At the r2SCAN on r2SCAN+rVV10 geometries level, a surface Ti atom (bonded to 4 O, and to O of the adsorbate; 1.6 Å below the adsorbate-free surface's top heavy atom) beside intact adsorbed butanal on hydroxylated anatase TiO2(001), with 4.7 terminal OH per nm² (coverage 0.78 per nm²) (remark: the real surface's full reconstruction is left out; at best metastable, as a reacted form is lower; a bond of the surface opens) shows a Bader effective charge of titanium in the ground state of 2.28 e and a Bader charge of Ti with the core hole (hole charge included) of 2.08 e.